First-principles data

formula; symmetry; theory; formation enthalpy [eV/atom]
Ga3AlN3P; P3m1; DFT-PBE; -0.4